| formula | space group | case | theory | remark | result |
|---|---|---|---|---|---|
| LuAuGe | P6₃mc | at a pressure of 8 GPa | DFT-r2SCAN | doubtful | D(E) averaged from about 0.2 eV below to about 0.2 eV above E_F 0.106 states/eV per atom |
| rock-salt scandium monosulfide | - | uniaxially strained by +2.25% along [110], zero transverse strain | DFT-PBEsol | - | D(E) averaged from about 0.2 eV below to about 0.2 eV above E_F 0.520 states/eV per atom; ⟨v_F⟩ 7.280 10⁵ m/s; orientationally averaged unscreened plasma frequency 6.631 eV; orientation-averaged ρλ product 8.643 10⁻¹⁶ Ω m²; energy relative to the unstrained structure 4.996 meV/atom; tension-positive uniaxial stress 3.996 GPa |
| WGe₂Ru | Fm-3m | - | DFT-PBEsol | - | D(E) averaged from about 0.2 eV below to about 0.2 eV above E_F 1.115 states/eV per atom; ⟨v_F⟩ 3.582 10⁵ m/s; Hill shear modulus 50.34 GPa; Young's modulus (Voigt–Reuss–Hill average) 140.6 GPa; elastic stiffness c11 332.2 GPa; elastic stiffness c12 172.9 GPa |
| HfTi2C3 | I4/mmm | - | DFT-PBEsol | - | D(E) averaged from about 0.2 eV below to about 0.2 eV above E_F 0.140 states/eV per atom; Hill shear modulus 184.0 GPa; Young's modulus (Voigt–Reuss–Hill average) 444.7 GPa; elastic stiffness c11 496.4 GPa; elastic stiffness c12 150.4 GPa; elastic stiffness c13 112.2 GPa |
| YMg | Pm-3m | fixed YIr cell | DFT (LDA) | - | D(E) averaged from about 0.2 eV below to about 0.2 eV above E_F 0.763 states/eV per atom; ⟨v_F⟩ 3.782 10⁵ m/s |
| ordered GaP₀.₅As₀.₅ | R-3m | fixed Al₂PAs cell | DFT-PBEsol | - | D(E) averaged from about 0.2 eV below to about 0.2 eV above E_F 0.452 states/eV per atom; ⟨v_F⟩ 8.515 10⁵ m/s |
| NbRuPtAl | P4mm | - | DFT (LDA) | - | D(E) averaged from about 0.2 eV below to about 0.2 eV above E_F 0.692 states/eV per atom; ⟨v_F⟩ 4.063 10⁵ m/s |
| molybdenum (Mo) | Im-3m | - | SCAN | - | D(E) averaged from about 0.2 eV below to about 0.2 eV above E_F 0.551 states/eV per atom; ⟨v_F⟩ 8.431 10⁵ m/s |